## near-interfacial oxygen vacancy in the HfO2/Si(001) system, 3.2 Å into amorphous HfO2 from interface 2, the lower (001) face of Si against HfO2, site bonded to 3 Hf
HSE06 results
remark: one site in one model
net spin moment (charge state +1): 1 μB
shortest distance across the vacancy, Hf-Hf (charge state +1): 3.39 Å
largest Hirshfeld spin of one atom, on Hf (charge state +1): 0.34 μB

## gaseous BH(OH2), name: aquahydridoboron
ωB97M-V//ωB97X-D3(BJ) results
remark: a structure keeps a stray imaginary mode; the neutral has a lower form
change in the cation's energy on relaxing from the neutral's geometry: -0.59 eV

## cyclo-C(CH3)CH2CH2CH2CH2 adsorbed on Ir(211)
rev-vdW-DF2 results
net Bader charge on the adsorbate: 0.00 e
work function change on adsorption (one adsorbate per 1.09 nm²): -0.96 eV
highest harmonic wavenumber of the adsorbate: 3018 cm-1

## amorphous InGaZnO4, Ga atom (with a share of the trapped electrons; neighbours O at 1.86, 1.86 and 1.94 Å; nearest metal Ga at 2.46 Å; 3.51 Å from the defect) at an O vacancy holding one H (charge -1; as H on metal; the missing O was bonded to 2 In and 2 Zn; nearest metals In at 2.0 Å, Zn at 2.0 Å, In at 2.5 Å, Zn at 2.8 Å and Ga at 3.6 Å)
r2SCAN results
remark: such values missed their lab check; a learned potential made the glass; it may ionize in a larger cell; metals trap two of the electrons, and in HSE06 such forms are almost never as stable as charge +1; the sign means little, as η is near 1
quadrupole coupling C_Q of ⁷¹Ga: -18.9 MHz
field-gradient asymmetry η: 0.93

## a-GaZnO (Ga:Zn = 2:1), O atom (of those within 4 Å) whose 1s level changes most at interstitial H (charge -1)
r2SCAN results
remark: such values missed their lab check; a learned potential made the glass; most sites include a lasting rearrangement of the glass; most sites probably have a lower form
size of the quadrupole coupling C_Q of ¹⁷O (mean over 6 sites): 4.29 MHz
size of the quadrupole coupling C_Q of ¹⁷O (lowest of 6 sites): 3.01 MHz
size of the quadrupole coupling C_Q of ¹⁷O (highest of 6 sites): 5.22 MHz
scatter (1σ) of the size of the quadrupole coupling C_Q of ¹⁷O (over 6 sites): 1.01 MHz

## fcc Rh Σ3(112)[1-10] symmetric tilt GB with Si solute, substitutional solute on the Rh site, 2.83 atoms nm⁻²
r2SCAN + Landauer transport results
remark: this method missed its lab check on pure metals' clean boundaries; may not be converged
specific resistance added to the clean boundary's: 0.109 fΩ m²
specific resistance: 0.476 fΩ m²
mean electron reflection probability: 52.4 %
Landauer conductance per area: 1.100 ×10¹⁵ S/m²

## the reaction Ti(NH2)I* + H* → Ti(NH2)* + HI* on N/Ti-terminated TiN(100)
harmonic transition-state theory on RPBE//rev-vdW-DF2 results
remark: no saddle, and the path may rise further
log10 of the forward rate constant in s⁻¹ (200 °C, per site at unit coverages): -14.0
log10 of the forward rate constant in s⁻¹ (300 °C, per site at unit coverages): -9.1
log10 of the forward rate constant in s⁻¹ (400 °C, per site at unit coverages): -5.6
log10 of the backward rate constant in s⁻¹ (300 °C, per site at unit coverages): 13.1

## gas-phase dissociation MoCl5(NHMe2) → MoCl5 + HNMe2
r2SCAN-D4//ωB97X-D3(BJ) results
remark: not checked against measurements
bond dissociation energy at 0 K: 1.13 eV

## gas-phase RuCl⁺ production via e⁻ + RuCl(OH) → RuCl⁺ + OH + 2e⁻
PBE0-D3(BJ)//ωB97X-D3(BJ) results
remark: not checked against measurements
thermochemical threshold energy at 0 K: 11.89 eV

## unsupported (10-10) nanosheet of 6 cation layers taken from the wurtzite polymorph of AlN (P6_3mc), 3 adsorbed H2O per face in a 2×1 cell (31 Å²)
r2SCAN+rVV10 results
remark: not checked against measurements
mean cation Bader charge in cation layer 1 (counted from the surface, mean of both faces): 2.45 e
mean cation Bader charge in cation layer 2 (counted from the surface, mean of both faces): 2.42 e
mean cation Bader charge in cation layer 3 (counted from the surface, mean of both faces): 2.42 e

## reaction Co(tmeda)Cl2(g) + 8 SiH2Cl2(g) → CoSi2(s) + tmeda(g) + 6 SiHCl3(g) + 5 H2(g), tmeda: tetramethylethylenediamine
rev-vdW-DF2 results
remark: this method missed its lab check, putting depositions too far uphill
electronic reaction energy: -2.99 eV
reaction free energy with each gas at 1 bar (200 °C): -4.40 eV
reaction free energy with each gas at 1 bar (300 °C): -4.63 eV
reaction free energy with each gas at 1 bar (400 °C): -4.88 eV

## clean monoclinic HfO2(-111) surface, C atom (bonded to 3 H and C) of intact adsorbed EtSH, adsorbed at a surface density of 0.76 × 10¹⁴ per cm²
r2SCAN on r2SCAN+rVV10 geometries results
remark: at best metastable, as a reacted form is lower
Bader charge of C (ground state): 0.01 e
Bader charge of C (with the core hole, counting its charge): -1.11 e
adsorbate's gain of Bader electrons with the core hole (which overstates the charge transfer): 0.12